baddeleyite-type hafnium dioxide, La-H pair (La_Hf–H_i), minimum-energy configuration at every charge state
functional: HSE06 hybrid DFT
remark: the supercell may bias an open shell's anisotropy; not checked against measurements
lowest principal value of the elastic dipole tensor for q = +1, EF = E_VBM (positive = expansive): 12.5 eV
P2 (principal elastic dipole components ordered P1 ≤ P2 ≤ P3, positive = expansive), q = +1, EF = E_VBM: 20.6 eV
highest elastic dipole principal value for the defect with charge +1, Fermi level at the top of the valence band (expansion positive): 29.2 eV

HfO2 on Si(001) with an interfacial SiO2 layer, Si atom (bonded to 1 P at 2.31 Å and 3 Si at 2.35 to 2.37 Å; bonded to the added P; 1.8 Å into the Si from the Si/SiO2 interface at the channel's lower face) at a Si dangling bond (backed by two Si and one O) with P in place of the Si (charge 0; 0.4 Å into the Si from the Si/SiO2 interface at the channel's lower face) in a stack
functional: HSE06 ΔSCF
remark: atoms' shifts narrowly missed their lab check; one small model of the interface; the frozen core made Si's shifts 12% too large in test molecules
silicon 2p core-electron binding energy relative to its average inside the Si with the defect absent: 0.07 eV

amorphous TiSi2O6, one H2O molecule, at one cell's lowest site, centred 2.32 Å from the nearest atom of the undisturbed glass, closest contact H to O 1.58 Å
functional: rev-vdW-DF2 on r2SCAN+rVV10 geometries
remark: not checked against measurements; a learned potential made the glass
energy of solution from the gas phase (negative if energetically favourable): -0.92 eV

Si4O5N2 on (001)-oriented Si, N atom (bonded to 1 B at 1.51 Å and 2 Si at 1.74 to 1.77 Å; bonded to the added B; 2.8 Å into the amorphous Si4O5N2 from the interface) at a Si dangling bond (backed by two N and one O) with B in place of the Si (charge 0; 4.0 Å into the amorphous Si4O5N2 from the interface) in a stack
functional: PBEsol ΔSCF on HSE06 geometries
remark: atoms' shifts narrowly missed their lab check; one small model of the interface
nitrogen 1s binding energy minus its average over the interior of the amorphous Si4O5N2 lacking the defect: 0.09 eV
initial-state N 1s CLS vs. the mean line of the defect-free a-Si4O5N2 interior: 0.44 eV
ΔBE(N 1s), final-state component, w.r.t. avg. BE inside defect-free a-Si4O5N2: -0.35 eV

neutral aqueous hydrolysis of Ge(OH)3–OGe(OH)3 (a cluster mimicking GeO2) at the Ge–O bond, microsolvated by 6 additional waters, in pure water, associative channel, not the lowest located
functional: PBE0-D3(BJ)/SMD//B3LYP-D4
remark: this method missed its lab check
ΔG‡ at 25 °C (maximum rise in G from the reactants or any prior minimum): 39.8 kJ mol⁻¹

Al(CH3)2ClI* → Al(CH3)2I* + Cl* on η2-CuAl(001) (Al/Cu-terminated, axis convention b < c < a)
functional: r2SCAN+rVV10//rev-vdW-DF2
remark: this method puts whole depositions too far uphill
ΔEr (each adsorbed species calculated separately): -0.28 eV

aqueous conversion of [Cu(C2H3O2)3(H2O)2]⁻ (square pyramidal, doublet, ligand bound by 3 carboxyl O) to [Cu(C2H3O2)3]⁻ (square planar, doublet, ligand bound by 4 carboxyl O), balanced by liquid water; ligand, in any protonation state: acetate
functional: r2SCAN-D4/SMD//B3LYP-D4 with no outer waters
remark: not checked against measurements
ΔG°(25 °C): 0.5 kJ mol⁻¹

zinc-blende indium monophosphide, N-O pair (N_P–O_P), charge 0, spin 1/2, about Cs symmetry, nucleus: P with 4 In at 2.56 Å, 6.55 Å from the atom with the most spin, mean of 2 alike
functional: r2SCAN on HSE06 geometries
Voronoi spin population of the atom: 0.013 electrons

one adsorbed palladium atom at a step with a triangular microfacet (B type) on the (111) surface of silver
functional: transition-state theory on r2SCAN+rVV10
remark: this method missed its lab check on barriers
ledge-diffusion hop rate per path along the step bottom at 25 °C: 160000 s⁻¹
ledge-diffusion hop rate per path along the step bottom at 100 °C: 4.3e+06 s⁻¹
ledge-diffusion hop rate per path along the step bottom at 250 °C: 1.8e+08 s⁻¹
ledge-diffusion hop rate per path along the step bottom at 400 °C: 1.4e+09 s⁻¹

Si(111), with one H on each top Si atom, then modified (added HF: 1.7 per nm²), recoil ejection of F from the surface, kick along the outward normal to the F atom, which has 1 F-Si bond to the surface and lies 0.10 Å below the highest atom, 1.15 nm² cell at 0 K, one trajectory after a recoil of 4.324 eV
functional: r2SCAN molecular dynamics
remark: may be off, as the trajectory didn't conserve energy well
off-normal angle of the F2(SiH) trajectory as it gets clear of the surface: 57 degrees
E_trans,∥(F2(SiH)) on clearing the surface: 0.27 eV
kinetic energy of F2(SiH) in its center-of-mass frame as it clears the surface: 0.57 eV
kinetic energy of the substrate when the F2(SiH) group clears the surface: 0.20 eV
largest substrate-atom displacement u_max at the instant the emitted F2(SiH) gets clear: 0.26 Å

bixbyite In2O3 (Ia-3), Mo on In's site next to Si on In's site, charge +2, C1 symmetry, local vibrational mode: the highest of 4 found about its light atoms, mainly a stretch of O-Si
functional: HSE06 at r2SCAN's lattice
remark: its lab check passed, but had no case like this
harmonic vibrational frequency: 792 cm⁻¹

CO2* → CO* + O* on Al/Cu-terminated θ-CuAl2(101)
functional: rev-vdW-DF2
remark: not checked against measurements
ΔEr (each adsorbed species calculated separately): -0.85 eV

bare Al(100) following nitrogen adsorption, 12.6 × 10¹⁴ cm⁻² N added, reaction NH3(g) → N(surface) + 3/2 H2(g), 1.27 nm² supercell
functional: RPBE//r2SCAN+rVV10
remark: r2SCAN+rVV10 missed its lab check; a rebuilt layer, which a real surface needn't reach
cumulative average reaction energy up to this coverage, starting from zero: -0.82 eV

α-cristobalite SiO2(101) surface with 4.9 single silanol groups per nm², C atom (in C10H31N5Ta; bonded to 3 H and N; one of 10 alike) of reacted Ta(NMe2)5 (turned into C10H31N5Ta (with H from the slab, on O)), surface coverage 0.61 nm⁻²
functional: PBEsol ΔSCF on r2SCAN+rVV10 geometries
remark: not checked against measurements; other products may be lower
ΔEb C 1s relative to C bonded to 3 H and N in PDMAT vapor: 0.18 eV

carbon (C) (Fd-3m), B-C pair (B_C–C_i), minimum-energy configuration at every charge state
functional: DD-r2SCAN
lowest principal value of the force dipole tensor at defect charge q = 0 (positive when it dilates the crystal): 14.8 eV
intermediate eigenvalue of the elastic dipole tensor in charge state 0 (positive for lattice expansion): 21.2 eV
P1 in the 0 charge state (elastic dipole principal values ordered P1 ≥ P2 ≥ P3, positive for dilatation of the crystal): 64.9 eV

clean AlN(10-10) slab, C atom (bonded to 3 H and C; one of 2 alike) of intact adsorbed iPrOH, surface coverage 1.08 nm⁻²
functional: HSE06 ΔSCF on r2SCAN+rVV10 geometries
remark: not checked against measurements; at best metastable, as a reacted form is lower
C 1s XPS binding-energy shift relative to C bonded to 3 H and C in gaseous propan-2-ol, mean over 2 such atoms: -0.06 eV

bare Mo(110), one impact of a neutral 50 eV Ar atom, incident along the normal, aimed at a point 0.1 Å from the middle of the widest gap between the top atoms, on a line that passes 1.56 Å from Mo at the top and 1.72 Å from Mo at the top, slab at 0 K, depths below the host's highest atom, negative above it
functional: r2SCAN molecular dynamics
remark: one trajectory, not a mean
distance of the incident particle from the nearest target atom 0.8 fs into the simulation: 4.22 Å
distance of the incident particle from the nearest target atom 5 fs into the simulation: 3.62 Å
distance of the incident particle from the nearest target atom 9.2 fs into the simulation: 3.05 Å
distance of the incident particle from the nearest target atom 13.4 fs into the simulation: 2.51 Å
distance of the incident particle from the nearest target atom 17.7 fs into the simulation: 2.05 Å
distance of the incident particle from the nearest target atom 22.4 fs into the simulation: 1.74 Å

tungsten hemicarbide (W2C) (P-31m), Sn substitutional on C, lowest-energy inequivalent site
functional: r2SCAN meta-GGA
remark: not checked against measurements
dissolution energy of Sn with bulk Sn and diamond as reference states: 7.34 eV

aqueous cleavage of the Si-H bond of Si(OH)-H on an edge of a ten-atom cage cut from silicon and capped with H, as on a (100) face (a cluster model of silicon) by water (helped by NH3), 3 extra explicit H2O, [etchant] = 1 M, associative pathway
functional: ωB97M-V/C-PCM//B3LYP-D4
remark: this method missed its lab check; rough, as its top isn't a saddle
ΔG‡ at 25 °C (maximum rise in G from the reactants or any prior minimum): 80.8 kJ mol⁻¹
log10 of the per-bond transition state theory rate in s⁻¹ at 25 °C in 1 M etchant: -1.4

α-quartz GeO2 (P3121), interstitial Co, in the lowest form on its migration path
functional: HSE06 hybrid DFT
remark: a rival form or path lies close; not checked against measurements
relaxation volume in charge state +2 with the Fermi level at the valence band maximum: 6.7 Å³
defect relaxation volume in charge state +2 at EF = E_CBM: 24.6 Å³

4H-SiC (P63mc), B on Si's site next to Sc on Si's site, 4H polytype, charge -1, spin 1/2, on the hexagonal site of Si and the quasi-cubic site of Si, about Cs symmetry, nucleus: Si with 4 C at 1.87 to 1.90 Å, 1.88 Å from the atom with the most spin, mean of 2 alike
functional: HSE06 hybrid DFT
Voronoi spin population of the atom: 0.002 electrons
s contribution to the site's PAW-sphere spin magnetisation: -0.003 electrons
net p-electron spin within the atom's projector augmented-wave sphere: -0.008 electrons
d-orbital spin population in the atom's PAW sphere: 0.009 electrons

pristine (0001) facet of β-phase Si3N4, N atom (bonded to 2 H and N) of intact adsorbed N2H4, surface coverage 0.67 nm⁻²
functional: PBEsol ΔSCF on r2SCAN+rVV10 geometries
remark: not checked against measurements; the surface is metastable, as it has a lower form
BE(N 1s) − BE(N 1s, N bonded to 2 H and N in N2H4 gas): 0.30 eV

cubic yttrium(III) oxide (Ia-3), N-N pair (N_O–N_O), charge +2, spin 1, about C2 symmetry, nucleus: O with 4 Y at 2.22 to 2.35 Å, 3.03 Å from the atom with the most spin, mean of 2 alike
functional: HSE06 hybrid DFT
oxygen-17 hyperfine interaction tensor eigenvalue closest to zero: 0.38 MHz
¹⁷O principal hyperfine coupling constant (middle by magnitude): 0.78 MHz
¹⁷O principal hyperfine coupling constant (largest in magnitude): 0.88 MHz
core-polarization contribution to the ¹⁷O isotropic hyperfine coupling constant: -0.15 MHz

reaction Ti(N(CH3)2)2Cl2(g) + 3 SiH2I2(g) → TiSi2(s) + 2 CH3NCH2(g) + SiCl2(g) + H2(g) + 6 HI(g)
functional: r2SCAN+rVV10//rev-vdW-DF2
remark: this method missed its lab check, putting depositions too far uphill
electronic energy of reaction: 8.93 eV
thermodynamic driving force as ΔG of reaction at 200 °C, each gas at 1 bar: 4.60 eV
thermodynamic driving force as ΔG of reaction at 300 °C, each gas at 1 bar: 3.83 eV
thermodynamic driving force as ΔG of reaction at 400 °C, each gas at 1 bar: 3.07 eV

In diffusion along the Σ11 (113)[1-10] symmetric tilt grain boundary in fcc Ir
functional: DFT (PBEsol)
remark: the same calculation in r2SCAN missed its lab check
activation enthalpy of diffusion in the [1-10] direction, including any defect formation enthalpy: 2.95 eV
activation enthalpy of diffusion in the [33-2] direction, including any defect formation enthalpy: 3.95 eV
change in diffusion activation energy from bulk to boundary (direction of lowest activation energy): -1.32 eV
Qgb − Qv + E_seg (minimum over directions, E_seg < 0 for segregation): -1.81 eV

Si40O70 model of amorphous SiOₓ with x = 1.75, one triplet O2 molecule, at one cell's bottleneck, in a ring of 8 Si and 8 O atoms, centred 2.3 Å from the nearest atom of the undisturbed glass, closest contact O to O 2.65 Å
functional: transition-state theory on r2SCAN+rVV10
remark: not checked against measurements; the glass is a bond-switching model; the search can miss sites where the gas takes an electron or reacts; uncertain by an order of magnitude or more; a real film may be far more permeable
log₁₀[P/(mol m⁻¹ s⁻¹ Pa⁻¹)] (that cell, dilute gas, 200 °C): -16.2
log₁₀[P/(mol m⁻¹ s⁻¹ Pa⁻¹)] (that cell, dilute gas, 400 °C): -15.7
log₁₀[P/(mol m⁻¹ s⁻¹ Pa⁻¹)] (that cell, dilute gas, 900 °C): -15.1

hydroxylated α-Al2O3 (0001) facet with bridge-bonded OH at a surface concentration of 15.3/nm², surface O atom (bonded to H and 2 Al, and to W of the adsorbate; donating 2 H bonds to O; level with the adsorbate-free surface's top heavy atom; one of 2 alike) beside the adsorbed product of the step O-H* + W(NtBu)2(NMe2)2 → O-W(NtBu)2(NMe2)* + HNMe2, surface coverage 0.73 nm⁻²
functional: PBEsol ΔSCF on r2SCAN+rVV10 geometries
remark: its lab check passed, but had no case like this; the product may have lower forms
O 1s binding energy (referenced to the vacuum level of the adsorbate-free surface, calibrated to one measured line): 535.50 eV
O 1s chemical shift referenced to the substrate's own O 1s line: 1.16 eV

gaseous ZrCl, name: zirconium monochloride
functional: binary-encounter-Bethe (BEB) theory on Hartree-Fock orbitals with an ωB97M-V threshold
remark: not checked against measurements; a ground state's spin is unsure
⟨σ_ion v⟩ for Maxwellian electrons at kT_e = 2 eV: 2.1e-15 m³/s
⟨σ_ion v⟩ for Maxwellian electrons at kT_e = 3 eV: 9e-15 m³/s
⟨σ_ion v⟩ for Maxwellian electrons at kT_e = 5 eV: 3.4e-14 m³/s
⟨σ_ion v⟩ for Maxwellian electrons at kT_e = 10 eV: 1.1e-13 m³/s

COOH adsorbed on Rh(211) precovered with 1.7 (EtCp) per nm², 1.78 nm² cell
functional: optB88-vdW//rev-vdW-DF2
remark: the same calculation in rev-vdW-DF2 missed its lab check on clean surfaces
reaction energy to form it from the gases H2O, CH4 and H2: 0.70 eV

Hf on In's site near the interface of amorphous HfO2 on amorphous In2O3, 3.0 Å into the amorphous In2O3 from interface 1, at a site bonded to 6 O
functional: r2SCAN meta-GGA
remark: one site in one model; includes a wider rearrangement of the stack; involves a charge at which the stack's own anions bond to each other; not converged with the cell's size
effective U for charge state +2: -0.88 eV

a-InGaZnO (In:Ga:Zn = 1:3:6), Zn atom (bonded to 4 O; 2.70 Å from the defect) at interstitial H (charge -1; as a hydroxyl; nearest metals Zn at 2.3 Å, Zn at 2.3 Å, Zn at 2.6 Å, Zn at 2.7 Å and In at 2.8 Å)
functional: r2SCAN meta-GGA
remark: not checked against measurements; a learned potential made the glass; metals trap two of the electrons, and in HSE06 such forms are almost never as stable as charge +1; without the cell's charged background, about 0.2 eV higher per unit of positive charge; with the core hole its sign may differ
initial-state contribution to the Zn 1s binding energy shift from the average over Zn atoms in the defect-free film: 0.24 eV
initial-state ΔBE(Zn 1s) vs. the same atom without the defect: 0.02 eV

free-standing (001) slab of tetragonal (P42/nmc) ZrO2 with 6 cation layers, planes indexed in a 3.6 Å × 3.6 Å × 5.2 Å cell, no surface passivation, after in-plane cell relaxation, using pre-relaxation areas
functional: r2SCAN on r2SCAN+rVV10 geometries
remark: not checked against measurements; the film left that phase as it relaxed, and what it became depends on the search
slab energy in excess of the bulk crystal divided by the total area of both surfaces: 0.862 J/m2
E − E(bulk monoclinic P21/c): 311.5 meV per cation